With HSE06, we obtain for V_O near the a-ZrO2/a-SiO2 interface (distance to interface 2 = 4.0 Å, in a-ZrO2, Zr coordination number 3) (remark: one site in one model; a nearby site is lower; a lower state of another sort isn't counted; a lower structure may be missing; this method missed its lab check) an effective U for charge state +1 of 0.53 eV.
With LAK on r2SCAN geometries, we obtain for an H on metal at an O vacancy holding one H (charge -1; with two electrons trapped on metals) in amorphous phase of In-Ga-Zn-O with 2:1:2 cation stoichiometry (remark: such values missed their lab check, which had only other elements; a learned potential made the glass; most sites may ionize in a larger cell; some sites aren't minima in HSE06; some sites include a lasting rearrangement of the glass; most sites are probably less stable than at charge +1) a site-averaged ²H NMR quadrupolar coupling magnitude C_Q (25 sites) of 0.064 MHz, a minimum magnitude of the ²H quadrupolar coupling constant C_Q over 25 sites of 0.031 MHz, a largest ²H NMR quadrupolar coupling magnitude C_Q in a set of 25 sites of 0.105 MHz, a ²H NQCC (C_Q) magnitude scatter (1σ, N = 25 sites) of 0.019 MHz, a ⟨abs(C_Q)⟩ of ²H over 4 sites bonded to 1 Ga and 1 Zn of 0.079 MHz and an average absolute quadrupolar coupling constant C_Q of H-2, 5 sites bonded to 2 In of 0.060 MHz.
Calculations on Pt on Si's site next to Sn on Si's site in diamond cubic Si [Fd-3m] (charge -1, spin 1/2, about C1 symmetry, nucleus: Sn with 3 Si at 2.55 to 2.56 Å and 1 Pt at 2.56 Å, part of the defect, 2.56 Å from the atom with the most spin) with DD-PBE0 on HSE06 geometries (remark: sensitive to the k-mesh) yield an atomic spin population (Voronoi partitioning) of 0.010 electrons.
With harmonic transition-state theory on optB88-vdW//rev-vdW-DF2, we obtain for the elementary step Si3H8* → SiH3SiHSiH3* + H* on CoSi(100) (Co/Si termination, Cl precoverage 8.5 nm⁻²) (surface cell area 1.17 nm²) (remark: the same calculation in rev-vdW-DF2 missed its lab check on clean surfaces' barriers; the surface itself rearranges; it may split as it lands; the layer rearranges into a higher form than its reference, and a lower one may exist; the barrier may be too low, as DFT didn't follow the whole path) a log10(kf/s⁻¹) at 200 °C of -7.9, a log10(kf/s⁻¹) at 300 °C of -4.7 and a log10(kf/s⁻¹) at 400 °C of -2.5.
With RPBE//rev-vdW-DF2, we obtain for the ZrBr3* → ZrBr2* + Br* step on Al-terminated D0₂₃-ZrAl3(110) an activation barrier relative to the adsorbed reactant of 0.19 eV.
Calculations on one impact of a neutral 5 eV H atom on clean W(110) (at normal incidence, lateral offsets 0.87 Å from W at the top and 0.84 Å from W 2.1 Å down from the top, surface at 0 K, at F_max on the projectile) with r2SCAN (remark: not checked against measurements; one trajectory, not a mean; leaves out the loss to the electrons, which may be larger) yield a potential energy relative to the slab at rest and the projectile at infinity of 1.35 eV.
With HSE06 ΔSCF on r2SCAN geometries, we obtain for an Y–H defect pair (Y_La–H_i) in hexagonal La2O3 [P-3m1] (charge -1, atom: O with 1 Y at 2.35 Å and 3 La at 2.35 to 2.39 Å, 2.4 Å from the defect) (remark: such values missed their lab check) an O 1s BE shift referenced to the same crystallographic site in the pristine host of -0.15 eV and an O 1s binding energy minus its site-averaged value in the defect-free lattice of -0.02 eV.
With ωB97M-V//ωB97X-D3(BJ), we obtain for the gas-phase dissociation MoCl5(hmds)⁻ → MoCl5⁻ + hmds (hmds: bis(trimethylsilyl)amido) (remark: not checked against measurements; far from the other functionals; the double hybrid and the other functionals disagree) an E_diss at 0 K of 1.39 eV.
With DD-r2SCAN, we obtain for an Al–F defect pair (Al_Ga–F_i) in ZnGaInO4 [P2/m] (ordered-cation model, N↑ − N↓ equivalent to 3 μB at q = +2 and 2 μB at q = +1) (remark: the same atoms are lower as another defect) a mass-weighted displacement ΔQ between charge states +2 and +1 of 3.80 amu^½ Å and a maximum atomic displacement between charge states +2 and +1 of 0.29 angstrom.
Calculations on the aqueous cleavage of the Ge-Ge bond of Ge(OH)3-GeH3 (a cluster model of germanium) by water (helped by NH3) (3 further explicit waters, etchant at 1 mol/L, associative path) with ωB97M-V/C-PCM//B3LYP-D4 (remark: this method missed its lab check; ωB97M-V's barriers for Ge and SiGe are far above those from measured etch rates) yield an effective activation Gibbs energy at 25 °C (maximum rise above the lowest preceding minimum, reactants included) of 102.8 kJ/mol and a per-bond log10 TST rate (rate in s⁻¹) for 1 M etchant at T = 25 °C of -5.2.
Calculations on SiH(CH3)3(a) → Si(CH3)3(a) + H(a) on the Ir(111) surface with a preadsorbed silicon density of 7.8 atoms/nm² (surface cell area 1.03 nm²) with r2SCAN+rVV10//rev-vdW-DF2 (remark: the same calculation in rev-vdW-DF2 missed its lab check on clean surfaces' barriers; the clean surface's value is doubtful) yield an ETS(covered) − ETS(clean), both relative to the gas phase of 0.16 eV.
Calculations on the gas-phase pre-insertion complex of SiH3N(CH3)2 and GeH2 leading to CH3N(CH3)SiH2GeH3 (singlet state) with ωB97M-V//ωB97X-D3(BJ) (remark: not checked against measurements) yield a 298 K enthalpy referenced to the isolated reactants of -103.4 kJ/mol.
With HSE06 on r2SCAN+rVV10 geometries, we obtain for rock-salt MgO with 2 Zn for Mg in 16 formula units (one quasi-random cell, stress-free, space group Fmmm) (remark: not checked against measurements) a calculated E_gap of 5.89 eV.
Calculations on an O atom (bonded to 3 Ga; 3.17 Å from the defect) at an O vacancy holding one H (charge -1; as H on metal; the missing O was bonded to 3 Ga; nearest metals Ga at 1.6 Å, Ga at 1.9 Å, Ga at 2.1 Å, Ga at 3.2 Å and Ga at 3.4 Å) in amorphous Ga2O3 with HSE06 on r2SCAN geometries (remark: such values missed their lab check; a learned potential made the glass; metals trap two of the electrons) yield a C_Q (e²qQ/h) of ¹⁷O of 2.19 MHz.
Calculations on RuCp2 adsorbed on bare tetragonal SrTiO3(001), TiO2-ended (coverage 0.83 × 10¹⁴ cm⁻², molecular state) with RPBE-D3//r2SCAN+rVV10 (remark: not checked against measurements; the real surface's reconstruction is left out) yield a binding energy to the surface (negative if bound) of -1.07 eV.
With ωB97M-V/SMD//B3LYP-D4, we obtain for the breaking of the Si–C bond in Si(OH)3-CH2SiH3 (model cluster for SiC or SiCO) by aqueous HF (3 extra explicit H2O, [etchant] = 1 M, associative alternative to the lowest pathway found) (remark: this method missed its lab check) an effective activation Gibbs energy at 25 °C (maximum rise above the lowest preceding minimum, reactants included) of 160.1 kJ/mol.
With PW6B95-D3(BJ)//ωB97X-D3(BJ), we obtain for the gas-phase reaction RuCl3F + HF → RuCl2F2 + HCl (remark: the same calculation in ωB97M-V missed its lab check on transition metals' reaction enthalpies; a ground state's spin is unsure) a ΔrH(298 K) of 52.8 kJ/mol.
With r2SCAN+rVV10, we obtain for the band of the C-H stretch of CH3 bonded to Si (2 modes per cell) at the reacting site after the step SiMe3Cl → SiMe3* + Cl* on bare TiN(100) (1.2 nm² cell) (remark: such values missed their lab check in r2SCAN+rVV10; the product may have lower forms) a lowest harmonic normal-mode frequency within the band of 3035 cm-1 and a harmonic wavenumber of the highest mode in the band of 3041 cm-1.
With ωB97M-V/SMD//B3LYP-D4, we obtain for the wet-etch step in which H3PO4 in water breaks the Zr-O bond of the ZrO2 cluster model Zr(OH)3-OZr(OH)3 (with 2 extra explicit water molecules and 1 M etchant, route where the new group first attaches to the metal) (remark: this method missed its lab check; includes the metal's uptake of water; the metal may hold too few waters; forms with a further bridge, which can be much lower, were left out) a G_rel of the reactant complex (RC) at 25 °C, with the infinitely separated reactants set to zero of -71.4 kJ/mol, a G(TS1) − G(separated reactants) for Zr–O formation at 25 °C of -68.6 kJ/mol, a relative Gibbs energy of intermediate 1 (bond intact, new group other than H2O on the metal center, 25 °C, separated reactants = 0) of -108.4 kJ/mol, a Gibbs free energy of the second transition state (H transfer) relative to the separated reactants at 25 °C of -92.1 kJ/mol, a G(INT2) − G(separated reactants) at 25 °C (bond intact, new non-aqua ligand on the metal) of -115.9 kJ/mol and a free energy of the Zr–O bond-forming transition state TS3 relative to the isolated reactants at 25 °C of -115.6 kJ/mol.
Calculations on subsurface interstitial O under the Mo/Si-terminated tetragonal MoSi2(110) surface (the most weakly bound atom of an adsorbed layer of 9.3 O atoms/nm² (5 per cell), with the others left on the surface, most stable site up to 2.15 Å deep) with RPBE on rescaled rev-vdW-DF2 geometries (remark: the same calculation in rev-vdW-DF2 missed its lab check on pure metals; metastable, as a structure with a displaced host atom lies lower) yield an E_rel with respect to O_ads of 0.99 eV.
Calculations on Si on Hf's site next to interstitial H in HfSiO4 [I41/amd] (in its lowest form at each charge) with r2SCAN (remark: not checked against measurements) yield a lowest principal value of the defect elastic dipole, q = -1, Fermi energy at the valence-band maximum (expansion positive) of 8.0 eV, a middle eigenvalue of the elastic dipole tensor, charge state -1, EF at the valence band maximum (positive for lattice expansion) of 13.7 eV and a largest elastic dipole eigenvalue at charge -1, Fermi energy at the valence-band maximum (positive if the lattice expands) of 17.6 eV.
Calculations on gaseous Te(NH2) (name: amidotellurium) with binary-encounter-Bethe (BEB) theory on Hartree-Fock orbitals with an ωB97M-V threshold (remark: this method missed its lab check) yield a peak electron-impact TICS of 7.99 Å².
With r2SCAN, we obtain for Rh_i in amorphous ZrO2 (net charge +3, mean of per-cell minimum-energy sites) (remark: this method missed its lab check; a learned potential made the glass) a NN distance around Rh of 1.99 angstrom.
With r2SCAN+rVV10, we obtain for the reaction N-Ti(NH2)(NMe2)2* + NH3 → N-Ti(NH2)2(NMe2)* + HNMe2 (co-reactant's ligand exchange; following N-H* + Ti(NMe2)4 → N-Ti(NMe2)3* + HNMe2 and then N-Ti(NMe2)3* + NH3 → N-Ti(NH2)(NMe2)2* + HNMe2; the grafted Ti is bonded to one NH of the surface) on β-Si3N4(0001) with 6.0 NH2 and 6.0 NH per nm² (1.50 nm² cell) an E_HOMO − E_vac of the slab before the reaction step of -4.38 eV, a slab LUMO energy relative to vacuum before the reaction step of -1.27 eV and an outward dipole moment of the cell at the transition state relative to the unreacted surface of 0.14 e Å.
With r2SCAN molecular dynamics, we obtain for the recoil ejection of AlCl from the surface of initially clean Al(110) with 4.4 Cl atoms added per nm² (kick along the outward normal to the group fragment of 1 Al and 1 Cl as a whole with ligands that it shared with its neighbours, which has 7 Al-Al, 1 Al-Cl and 1 Cl-Al bonds to the surface and whose Al lies 2.12 Å below the highest atom, 0.90 nm² cell at 0 K, one trajectory after a recoil of 3.208 eV) a largest displacement in the slab (as the fragment of 1 Al and 1 Cl comes clear) of 0.17 Å.
With rev-vdW-DF2, we obtain for the atomic F adsorbate on the Nb(110) slab (fluorine coverage of 1.6 nm⁻², most stable position) a largest shift in a host atom's position of 0.10 angstrom and an E_strain(host) of 0.06 eV.
With r2SCAN+rVV10 with HSE06 band edges, we obtain for Na in an interstitial position in ordered AlSb0.75As0.25 [P-43m] (chemically ordered alloy) (remark: a lower state may be missing) a maximum stable charge state of 1 e and a lowest thermodynamically stable charge state of 0.00 e.
With r2SCAN+rVV10 with HSE06 band edges, we obtain for a Ba-for-Ge substitution in ordered GeSe0.75S0.25 [P-1] (ordered alloy, 2i site coordinated by 1 S and 2 Se, mean distance 2.53 Å) a sole stable charge state of 0.00 e.
With PBEsol ΔSCF on r2SCAN+rVV10 geometries, we obtain for an O atom (in C13H17O4Zr; bonded to C and O; accepting an H bond from O; one of 2 alike) of the adsorbed product of the step O-Zr(MeCp)2(OMe)* + O3 → O-Zr(MeCp)(OMe)(MeCpO3)* (earlier: Zr(MeCp)2Me(OMe) binds at O-H and loses Me as CH4) on (101) surface of α-cristobalite SiO2 with a single-silanol density of 4.9 nm⁻² (at a coverage of 0.61/nm²) (remark: its lab check passed, but had no case like this; the product may have lower forms; less sure, as electrons probably drifted into a level that the hole pulls down) an O 1s core-level binding energy (CLBE, from the surface's pre-adsorption vacuum level, aligned to one measured peak) of 539.35 eV and an O 1s BE shift from the substrate signal of 1.41 eV.
With HSE06 ΔSCF on r2SCAN geometries, we obtain for an O atom (of a hydroxyl; neighbours Ga at 1.83 Å (which has 4 O); H at 0.983 Å; 0.98 Å from the defect) at interstitial H (charge -1; as a hydroxyl; nearest metals Ga at 2.3 Å, Ga at 2.5 Å, Ga at 2.6 Å, Ga at 2.7 Å and Ga at 2.7 Å) in amorphous In-Ga mixed oxide with a molar In-to-Ga ratio of 1:5 (remark: a learned potential made the glass; metals trap two of the electrons, and in HSE06 such forms are almost never as stable as charge +1; includes a lasting rearrangement of the glass; without the cell's charged background, about 0.2 eV higher per unit of positive charge) an O 1s chemical shift in binding energy, referenced to the average of all O sites in the defect-free film of 0.26 eV.
Calculations on an added F atom (bonded to 1 Zn at 2.16 Å and 2 Hf at 2.25 to 2.50 Å; at the interface) at an O vacancy with added 2 F (charge 0; 0.2 Å into the amorphous HfO2 from the interface) in a stack of non-crystalline HfO2 layer over a non-crystalline InGa3Zn2O8 underlayer with HSE06 ΔSCF (remark: atoms' shifts narrowly missed their lab check; one small model of the interface; includes a wider rearrangement of the stack; a lower structure may be missing) yield a core-level F 1s binding energy (on a scale that puts the mean O 1s line of the amorphous HfO2 at 531 eV, calibrated to one measured line of each element) of 685.25 eV.
With rev-vdW-DF2, we obtain for *CH3N(CH)CH2 → *CH3NCH2 + *CH on the Al-terminated (100) facet of NiAl a dTS(C-N), breaking bond of 2.53 angstrom, a ν‡ (magnitude of the imaginary frequency, fixed slab) of 247 cm-1, a Bader charge on the adsorbate in the transition state (net) of -2.65 e and a ZPE(TS) − ZPE(reactant state) of -0.12 eV.